Computed values

Calculations on intermetallic Hf2PtGa2 (C2/m, No. 12) with optB88-vdW yield a density of states within about 0.2 eV of the Fermi energy of 0.685 states/eV per atom.
Calculations on the (001) surface of lanthanum nickel silicide La2Ni3Si2 (C2/m, No. 12) (17.8 Å film) with PBEsol yield a density of states within about 0.2 eV of the Fermi energy of 0.701 states/eV per atom.